First-principles data

CdGa2Se2S2 (C2, #5); r2SCAN+rVV10; energy above hull 3 meV/atom; cohesive energy 3.49 eV/atom; density 4.70 g/cm³